HfNF (R-3m) by r2SCAN+rVV10 -> formation energy from the elements -2.76 eV atom⁻¹